Computed values

We ran PBEsol on HSE06 geometries on Ti on Zr's site in monoclinic ZrO2 (P21/c) (charge +2, spin 1, about C1 symmetry, nucleus: Zr with 7 O at 2.02 to 2.33 Å, 2.33 Å from the atom with the most spin) (remark: hardly checked against measurements for such a metal; a lower, rearranged state exists; the isotropic part lacks core polarization) and found that its axial ⁹¹Zr hyperfine coupling b (A∥ = a + 2b) is -0.16 MHz.